Computed values

(O$_{2}$)_i in amorphous In–Ga–Zn–O (In:Ga:Zn = 3:2:1), adjacent to a void, where the charge 0 state is a triplet O$_{2}$ molecule with one O bound to In (2.39 Å) and one bound to no metal by HISS (remark: a learned potential made the glass; not checked against measurements, and a related check on crystals missed; one site in one model) -> effective correlation energy U 0.37 eV
C vacancy near the interface of SiO2 on 4H-SiC(11-20), site coordinated to 4 Si in the 4H-SiC layer, at a distance of 6.8 Å from interface 2 by HISS (remark: one site in one model; the same calculation in HSE06 missed its lab check) -> effective correlation energy U (charge +1) 0.07 eV, effective correlation energy U (charge 0) 1.21 eV, effective correlation energy U (charge -1) -0.11 eV
interstitial H near the interface of SiO2 on Si0.5Ge0.5(001) strained to Si, 2.1 Å into the Si0.5Ge0.5 from interface 1, bonded to 2 Si at charge +1, bonded to 1 Si at charge -1 by r2SCAN meta-GGA (remark: one site in one model; includes a wider rearrangement of the stack; its depth differs with its charge; the same calculation in HSE06 missed its lab check) -> effective correlation energy U (charge 0) -0.30 eV
N_O in amorphous In-Ga oxide (In:Ga = 2:1), at an O position whose bonds measured 1.87 and 1.89 Å to Ga and 2.41 and 2.47 Å to In before the defect was created by DD-PBE0 (remark: a learned potential made the glass; not checked against measurements, and a related check on crystals missed; a single hole may be bound too weakly; one site in one model; a lower form of another sort isn't counted) -> effective correlation energy U -0.47 eV
interstitial oxygen in amorphous indium gallium zinc oxide (In:Ga:Zn = 1:4:1), O_a–O_b peroxo species when q = 0, r(O_a–Ga) = 1.90 Å, r(O_a–Zn) = 2.00 Å, r(O_b–Ga) = 2.00, 2.18 Å by HSE06 (relaxed in HSE06) (remark: a learned potential made the glass; not checked against measurements, and a related check on crystals missed; one site in one model) -> effective correlation energy U 0.10 eV
(O$_{2}$)_i in a-InGaZnO$_{4}$, adjacent to a void, where the charge 0 state is a triplet O$_{2}$ molecule with one O bound to Zn (2.46 Å) and one bound to no metal by HSE06 hybrid DFT (remark: a learned potential made the glass; not checked against measurements, and a related check on crystals missed; one site in one model) -> effective correlation energy U 0.99 eV
H interstitial (H_i) near the interface, m-HfO$_{2}$(001) on a-SiO$_{2}$, 0.6 Å into the monoclinic HfO2 from interface 2, bonded to 1 O at charge +2, bonded to 1 Hf + 1 Si at charge -1 by TASK (remark: one site in one model; a lower state of another sort isn't counted; the H stays a proton, with its electrons on the stack's own atoms; its depth differs with its charge; the same calculation in HSE06 missed its lab check) -> effective correlation energy U (charge +1) 5.13 eV, effective correlation energy U (charge 0) -2.07 eV
Si$_{3}$N$_{4}$/Si(001) interface with a nearby nitrogen vacancy, 3.2 Å from interface 1 in a-Si$_{3}$N$_{4}$, coordinated by 3 Si by TASK (remark: one site in one model; the defect moves or rebonds away from this site; the same calculation in HSE06 missed its lab check) -> effective correlation energy U (charge 0) -0.33 eV
N on O's site in amorphous In-Ga oxide (In:Ga = 3:1), at an O site originally bonded to In at 2.15 Å, In at 2.16 Å, In at 2.17 Å, In at 2.21 Å by DD-PBE0 (remark: a learned potential made the glass; not checked against measurements, and a related check on crystals missed; a single hole may be bound too weakly; one site in one model; includes a lasting rearrangement of the glass) -> effective correlation energy U -0.29 eV
(O$_{2}$)_i in amorphous In–Ga–Zn–O (In:Ga:Zn = 10:1:1), at a site beside a void where it rests at charge 0 as a triplet O2 molecule, with O bonded to In at 2.54 Å, and O bonded to Zn at 2.39 Å by HISS (remark: a learned potential made the glass; not checked against measurements, and a related check on crystals missed; one site in one model) -> effective correlation energy U 0.62 eV
(O$_{2}$)_i in amorphous In–Ga–Zn–O (In:Ga:Zn = 5:1:6), at a site beside a void where it rests at charge 0 as a triplet O2 molecule, with O bonded to In at 2.64 Å, and O bonded to Zn at 2.29 Å, Zn at 2.38 Å by DD-PBE0 (remark: a learned potential made the glass; not checked against measurements, and a related check on crystals missed; one site in one model; includes a lasting rearrangement of the glass) -> effective correlation energy U -0.17 eV
N3≡Ga• dangling bond near the SiO$_{2}$/GaN(1-100) interface, located in GaN, interface 1 at a distance of 0.6 Å by TASK (remark: one site in one model; the same calculation in HSE06 failed its lab check on Si and SiC) -> effective correlation energy U (charge 0) 1.27 eV
N_O in amorphous Ga-Zn oxide (Ga:Zn = 2:1), O site originally coordinated by three Ga atoms at 1.86, 1.92 and 2.02 Å by HISS (remark: a learned potential made the glass; not checked against measurements, and a related check on crystals missed; a single hole may be bound too weakly; one site in one model; includes a lasting rearrangement of the glass) -> effective correlation energy U 0.40 eV
N on O's site in amorphous In-Zn oxide (In:Zn = 1:1), at an O site originally bonded to Zn at 1.96 Å, In at 2.09 Å, In at 2.14 Å, Zn at 2.22 Å by HISS (remark: a learned potential made the glass; not checked against measurements, and a related check on crystals missed; a single hole may be bound too weakly; one site in one model; includes a lasting rearrangement of the glass) -> effective correlation energy U 0.42 eV
H_i in the interfacial region of SiO$_{2}$ on Si(110), 2.2 Å into Si from interface 1, 2 Si bonds at q = +1, 1 Si bonds at q = -1 by r2SCAN meta-GGA (remark: one site in one model; the same calculation in HSE06 missed its lab check) -> effective correlation energy U (charge 0) -0.45 eV
an interstitial O2 molecule in amorphous In-Ga-Zn oxide (In:Ga:Zn = 1:2:1), at a site beside a void where it rests at charge 0 as a triplet O2 molecule, with O bonded to Zn at 2.37 Å, and O bonded to no metal by DD-PBE0 (remark: a learned potential made the glass; not checked against measurements, and a related check on crystals missed; one site in one model; includes a lasting rearrangement of the glass) -> effective correlation energy U 0.08 eV
oxygen vacancy (V_O) close to the interface between amorphous Al$_{2}$O$_{3}$ and amorphous InGaZn$_{4}$O$_{7}$, d = 1.0 Å from interface 1 into a-InGaZn$_{4}$O$_{7}$, first shell 1 Al / 2 Ga / 1 Zn by r2SCAN meta-GGA (remark: one site in one model; not converged with the cell's size; a lower structure may be missing; the same calculation in HSE06 missed its lab check) -> effective correlation energy U (charge +1) -1.12 eV
interstitial H near the pseudomorphic Al$_{0.5}$Ga$_{0.5}$N/GaN(0001) interface, 5.3 Å from interface 1 on the GaN side, Ga-polar GaN(0001)/Al$_{0.5}$Ga$_{0.5}$N, bound to 1 N in the +1 charge state and 3 Ga in the -1 state by r2SCAN meta-GGA (remark: one site in one model; the same calculation in HSE06 missed its lab check) -> effective correlation energy U (charge 0) -1.59 eV
interstitial O in amorphous In-Ga-O with an In/Ga atomic ratio of 1/5, site whose q = 0 relaxed structure is a peroxide, cation distances 1.97 Å (Ga) and 2.01 Å (Ga) for one O, 1.95 Å (Ga) and 2.23 Å (In) for the other by DD-PBE0 (remark: a learned potential made the glass; not checked against measurements, and a related check on crystals missed; a single hole may be bound too weakly; one site in one model) -> effective correlation energy U -1.05 eV
N on O's site in amorphous In-Zn oxide (In:Zn = 1:2), at an O site originally bonded to Zn at 1.96 Å, Zn at 2.03 Å, In at 2.06 Å, In at 2.46 Å by HSE06 hybrid DFT (remark: a learned potential made the glass; not checked against measurements, and a related check on crystals missed; a single hole may be bound too weakly; one site in one model) -> effective correlation energy U -0.22 eV
substitutional N at the O site in a-InGaZnO with In:Ga:Zn = 2:2:1, at the oxygen site bound to gallium at 1.85 and 1.86 Å and to indium at 2.25 Å before defect formation by HSE06 hybrid DFT (remark: a learned potential made the glass; not checked against measurements, and a related check on crystals missed; a single hole may be bound too weakly; one site in one model) -> effective correlation energy U 0.60 eV
interstitial O$_{2}$ molecule in a-InGaO with In:Ga = 1:1, adjacent to a void, where the charge 0 state is a triplet O$_{2}$ molecule with no metal bound to either O by DD-PBE0 (remark: a learned potential made the glass; not checked against measurements, and a related check on crystals missed; one site in one model) -> effective correlation energy U 0.26 eV
peroxo defect of charge +2 arising from hole self-trapping in noncrystalline Ga-Zn oxide (Ga:Zn molar ratio 1:2), within a few Å of a VBM O site, initial bonds: O–Zn 1.81 Å, O–Zn 1.89 Å, O–Zn 1.89 Å by r2SCAN meta-GGA (remark: a learned potential made the glass; not checked against measurements, and a related check on crystals missed; a single hole may be bound too weakly; one site in one model; includes a lasting rearrangement of the glass; a lower form of another sort isn't counted; the holes would rather be in the valence band) -> effective correlation energy U -0.56 eV
an O vacancy near the interface of orthorhombic Hf0.5Zr0.5O2(100) on amorphous SiO2, 4.5 Å into the orthorhombic Hf0.5Zr0.5O2 from interface 1, at a site bonded to 2 Hf + 1 Zr by TASK (remark: one site in one model; the same calculation in HSE06 missed its lab check) -> effective correlation energy U (charge +1) 0.49 eV
substitutional N at the O site in a-InGaZnO with In:Ga:Zn = 4:1:1, O site originally coordinated by three In atoms at 2.11, 2.11 and 2.11 Å by HISS (remark: a learned potential made the glass; not checked against measurements, and a related check on crystals missed; a single hole may be bound too weakly; one site in one model; may include the glass's own relaxation) -> effective correlation energy U 0.79 eV
N on O's site in amorphous In-Ga oxide (In:Ga = 1:2), at an O site originally bonded to Ga at 1.84 Å, In at 2.11 Å, In at 2.19 Å by HSE06 hybrid DFT (remark: a learned potential made the glass; not checked against measurements, and a related check on crystals missed; a single hole may be bound too weakly; one site in one model; includes a lasting rearrangement of the glass) -> effective correlation energy U -0.27 eV
substitutional N at the O site in a-InGaZnO with In:Ga:Zn = 2:1:2, O site with Ga–O = 1.90 Å and Zn–O = 2.05, 2.05, 2.05 Å before defect formation by HSE06 (relaxed in HSE06) (remark: a learned potential made the glass; not checked against measurements, and a related check on crystals missed; one site in one model) -> effective correlation energy U -1.03 eV
oxygen vacancy near the a-SiO$_{2}$/a-InGaZnO$_{4}$ interface (model 2), at a depth of 1.2 Å in amorphous InGaZnO$_{4}$ from interface 1, with 1 In and 2 Zn nearest neighbors by r2SCAN meta-GGA (remark: one site in one model; the defect moves or rebonds away from this site; a nearby site is lower; not converged with the cell's size; a lower structure may be missing; the same calculation in HSE06 missed its lab check) -> effective correlation energy U (charge +1) -0.52 eV
an O vacancy near the interface of amorphous Al2O3 on amorphous InGaZnO4, 4.3 Å into the amorphous Al2O3 from interface 1, at a site bonded to 4 Al by HSE06 hybrid DFT (remark: one site in one model; includes a wider rearrangement of the stack; a lower structure may be missing; this method missed its lab check) -> effective correlation energy U (charge +1) -0.01 eV
an N vacancy near the interface of Al2O3 on GaN(0001), 0.9 Å into the GaN from interface 2, the N face, (000-1), of GaN against Al2O3, at a site bonded to 1 Al + 3 Ga by HSE06 hybrid DFT (remark: one site in one model; this method missed its lab check) -> effective correlation energy U (charge +1) 2.69 eV, effective correlation energy U (charge 0) 0.43 eV
N on O's site in amorphous In-Ga-Zn oxide (In:Ga:Zn = 4:2:3), at an O site originally bonded to Ga at 1.85 Å, In at 2.09 Å, In at 2.14 Å by DD-PBE0 (remark: a learned potential made the glass; not checked against measurements, and a related check on crystals missed; a single hole may be bound too weakly; one site in one model; includes a lasting rearrangement of the glass) -> effective correlation energy U 0.83 eV
interstitial hydrogen near the SiO$_{2}$-on-Si$_{0.75}$Ge$_{0.25}$(001) interface, Si$_{0.75}$Ge$_{0.25}$ strained to Si, on the a-SiO$_{2}$ side, 5.6 Å from interface 1, bonds: 1 O at charge +1, 1 Si at charge -1 by HSE06 hybrid DFT (remark: one site in one model; its depth differs with its charge; this method missed its lab check) -> effective correlation energy U (charge 0) -1.31 eV